First-principles data

Q: What does PBEsol give for Cu substituting for Ni in V2NiSi2 (C2/m) (1 in 6)?
A: The energy of substitution is 1.05 eV.

Q: What does r2SCAN-L give for P-site Se (6-fold site) in Mo$_{2}$P$_{3}$ (No. 187) (site fraction 1/21) (remark: doubtful: it includes the strain energy of another functional's geometry)?
A: The energy of substitution is 1.62 eV.

Task: estimate the HSE06 result for Nb-site Bi in NbPd$_{2}$ (No. 71) (site fraction 1/9).
Answer: energy of substitution 1.34 eV

Q: What does rVV10 give for As-site Sb (site 3 of 3) in ScAs$_{3}$S$_{6}$ (No. 11) (site fraction 1/12)?
A: The energy of substitution is -0.35 eV.

Task: estimate the HSE06 result for Pd-site Co in FePd$_{2}$Ni$_{7}$ (No. 10) (site fraction 1/6) (remark: doubtful: it includes the strain energy of another functional's geometry).
Answer: energy of substitution -0.10 eV

Task: estimate the HSE06 result for Ba-site Y in BaCoSi$_{2}$ (No. 59) (site fraction 1/8) (remark: doubtful: it includes the strain energy of another functional's geometry).
Answer: energy of substitution -0.52 eV

Q: What does HSE06 give for Bi-site Ru in SrBi$_{2}$O$_{6}$ (No. 162) (site fraction 1/6) (remark: doubtful: it includes the strain energy of another functional's geometry)?
A: The energy of substitution is -0.70 eV.

Task: estimate the PBEsol result for Sb substituting for Se in Pb2Sn2SeTe3 (P1) (1 in 4).
Answer: energy of substitution 1.20 eV

Task: estimate the r2SCAN result for Zr-site Ti in HfZr$_{2}$B$_{6}$ (No. 191) (site fraction 1/12).
Answer: energy of substitution 0.21 eV

Q: What does N12 give for P-site O (site 2 of 2) in Al$_{2}$NP (No. 156) (site fraction 1/8) (remark: doubtful: it includes the strain energy of another functional's geometry)?
A: The energy of substitution is -3.65 eV.

Q: What does HSE06 give for Al-site Tl in Zr$_{2}$AgAl (No. 123) (site fraction 1/8) (remark: doubtful: it includes the strain energy of another functional's geometry)?
A: The energy of substitution is 1.00 eV.

Task: estimate the PBEsol result for Sn-site Ga (next to 3 Ag and 6 Lu) in LuAgSn (No. 157) (site fraction 1/9).
Answer: energy of substitution 0.15 eV

Q: What does PBEsol give for Pb substituting for Bi in Pd3Bi3Sb (R-3) (1 in 12)?
A: The energy of substitution is 0.04 eV.

Task: estimate the r2SCAN+D4 result for S-site P (next to 1 Zn) in Zn$_{2}$In$_{2}$S$_{5}$ (No. 160) (site fraction 1/20).
Answer: energy of substitution 2.34 eV

Task: estimate the HSE06 result for Te-site P in CsTe (No. 55) (site fraction 1/16).
Answer: energy of substitution 1.98 eV

Task: estimate the HSE06 result for Se substituting for O (next to 2 Ca and 3 Ti) in CaTi2O4 (Cmcm) (1 in 24).
Answer: energy of substitution 5.95 eV

Task: estimate the r2SCAN result for As-site Se (next to 1 Al and 3 Ga) in ordered Ga$_{1.5}$Al$_{0.5}$NAs (No. 156) (site fraction 1/8) (remark: doubtful: it includes the strain energy of another functional's geometry).
Answer: energy of substitution -0.36 eV

Task: estimate the PBEsol result for Sn-site vanadium in niggliite (PtSn) (site fraction 1/16).
Answer: energy of substitution 1.80 eV

Q: What does r2SCAN+SOC give for W substituting for Zr in ZrAuIn (P63mc) (1 in 12) (remark: doubtful: it includes the strain energy of another functional's geometry)?
A: The energy of substitution is 3.88 eV.

Task: estimate the r2SCAN result for Sr-site La in SrHgPb (No. 36) (site fraction 1/8).
Answer: energy of substitution 0.08 eV

Task: estimate the MACE-MPA-0 (machine-learned potential) result for Al-site B in Zr$_{5}$AlSn$_{3}$ (No. 193) (site fraction 1/4).
Answer: energy of substitution -0.21 eV

Q: What does r2SCAN+SOC give for N substituting for C (next to 6 Nb) in TaNb2MoC2 (P3m1) (1 in 8) (remark: doubtful: it includes the strain energy of another functional's geometry)?
A: The energy of substitution is -0.97 eV.

Q: What does PET-OMat-S (machine-learned potential) give for In-site Al in CuAu-ordered CuInS$_{2}$ (site fraction 1/8)?
A: The energy of substitution is -1.20 eV.

Task: estimate the PET-OMat-S (machine-learned potential) result for V substituting for Cr in CrMnAl (I4mm) (1 in 9).
Answer: energy of substitution -0.22 eV